DFT results

Formula, Space group, System, Method, Energy relative to the unstrained cell [meV/atom], "Mean in-plane stress, positive in tension [GPa]"
NbWMo₂S₈, Imm2, +3% biaxial strain parallel to (010), PBE+D3(BJ), 24.95, 7.411